{"formula": "Mg4Te3S", "sg": "Amm2", "xc": "PBEsol", "average volume per atom [Å³/atom]": 31.5}
{"formula": "In3Al2BP6", "sg": "P3m1", "xc": "optPBE-vdW", "average volume per atom [Å³/atom]": 22.3}